Within PBEsol+U+SOC, Cu2MnSiSe4 (I-42m, #121) is found to have a hole mass (harmonic mean over directions) of 0.277 m_e, a largest spin moment on one atom of 4.531 μB and a largest orbital moment on one atom, in size of 0.007 μB. GaNbO4 (I-4, #82) was studied in PBEsol (remark: doubtful), where its hole mass (harmonic mean over directions) equals 3.828 m_e, its elastic constant C11 equals 73.35 GPa, its elastic constant C12 equals 26.53 GPa, its elastic constant C13 equals 43.08 GPa, its elastic constant C33 equals 67.85 GPa and its Poisson's ratio (Hill average) equals 0.348. Within r²SCAN+D3(BJ), KTlSeS (Ima2) is found to have a hole mass (harmonic mean over directions) of 0.961 m_e and an energy of mixing from KTlSe2 and KTlS2 in the I4/mcm structure of 5.709 meV/atom. ordered Ba0.8Ca0.2Se (I4/mmm, #139) was studied in LMBJ, where its hole mass (harmonic mean over directions) equals 0.688 m_e. Within LDA, Cs4Na3LiSe4 (I-42m, #121) is found to have a hole mass (harmonic mean over directions) of 0.948 m_e and an energy of mixing from CsNaSe and CsLiSe in the P4/nmm structure of 9.344 meV/atom. Within r2SCAN, Fr2CaH4 (I4/mmm, #139) is found to have a hole mass (harmonic mean over directions) of 0.928 m_e. NaScGeO4 (I-4) was studied in r2SCAN (remark: doubtful), where its hole mass (harmonic mean over directions) equals 4.616 m_e. BaSrN6Cl2 (Pm) was studied in PBEsol (remark: doubtful), where its hole mass (harmonic mean over directions) equals 8.750 m_e.